Computed values

In the lab, MgSiN2 (Pna21) shows a band gap of 5.6 eV (X-ray emission and absorption). r2SCAN+D3(BJ) predicts that MgSiN2 in P-6m2 has a computed band gap of 0.00 eV. r2SCAN predicts that ZrTiNi2Si2 in R3m has a bulk modulus of 162 GPa. HSE06 predicts that Ca4Mg4Si3Ge in I4mm (biaxially strained by +1.5% in the (001) plane) has a volume of 23.9 Å³/atom. HSE06 predicts that BeHg3SeTe3 in Amm2 has an onset of strong absorption (10 per μm) of 2.072 eV, a reflectance at 589 nm of 32.16 %, a refractive index at 589 nm of 3.545, an extinction coefficient at 589 nm of 0.494, a refractive index at 193 nm of 1.992 and an extinction coefficient at 193 nm of 1.861. HSE06+D3 gives alpha-O in C2/m (at 4.5 GPa) (remark: doubtful) a hole mass (harmonic mean over directions) of 3.234 m_e. MACE-MPA-0 (machine-learned potential) gives ScPdLiAl in F-43m (constrained to the ScNiLiAl lattice) a longitudinal speed of sound in a polycrystal of 6.186 km/s, a transverse speed of sound in a polycrystal of 3.273 km/s and an elastic Debye temperature of 443.4 K. MACE-MPA-0 (machine-learned potential) predicts that LiTi2PbO6 in C2/c (remark: without LO-TO splitting) has a highest zone-center phonon of 764 cm-1. HSE06 predicts that Pb3HfTi2O9 in P4/mmm (P = 1.5 GPa) has a computed smallest direct gap of 2.720 eV. SevenNet-0 (machine-learned potential) predicts that L10 FeNi (P = 2 GPa) has a lowest optical phonon at the zone centre (negative if imaginary) of 176.5 cm⁻¹. PBEsol predicts that CaMgZn2Se4 in P1 has a formation energy of -1.00 eV/atom. HSE06 gives Ba2MnO3 in P-3m1 (at 16 GPa) a largest spin moment on one atom of 4.548 μB. HSE12s gives C6H8N2O2 in P21/c (P = 1 GPa) a computed smallest direct gap of 3.307 eV.